1. InBPSb [R3m]: DFT (PBE) atomic volume 22 Å³ per atom